Computed values

the aqueous reaction SiF3(SiH2CH3) + H2O2 → SiF3(OSiH2CH3) + H2O, undissociated molecules at 1 mol/L in pure water, no explicit solvent / PBE0-D3(BJ)/SMD//B3LYP-D4 (remark: checked against only a few measurements) / Gibbs energy of reaction at 25 °C -521.9 kJ/mol
α-cristobalite SiO$_2$(101) surface with 4.9 NH$_2$ groups per nm², surface N atom (bonded to 2 H and Si, and to Hf of the adsorbate; level with the adsorbate-free surface's top heavy atom) beside intact adsorbed HfCl4, coverage 0.61 per nm² / r2SCAN ΔSCF on r2SCAN+rVV10 geometries (remark: its lab check passed, but had no case like this; one of several forms of this termination; the surface is metastable, as it has a lower form) / core-level N 1s binding energy (from the vacuum level of the adsorbate-free surface, calibrated to one measured line) 403.94 eV
Al(CH$_3$)$_3$Cl* + RuCl(CO)$_3$* → Ru(CH$_3$)Cl(CO)$_3$* + Al(CH$_3$)$_2$Cl* step on the (110) surface of RuAl with mixed Al/Ru termination / rev-vdW-DF2 (remark: this method puts whole depositions too far uphill) / reaction energy (each species adsorbed separately) -1.09 eV
Nb [Im-3m, No. 229], Nb interstitial at the 1/2⟨111⟩ screw dislocation, Burgers vector 1/2⟨111⟩, line along ⟨111⟩, one defect per 8.5 Å of line / r2SCAN on PBEsol geometries (remark: this method missed its lab check in other metals; may not be converged with the cell's size) / binding energy to the dislocation (positive if they attract) 0.38 eV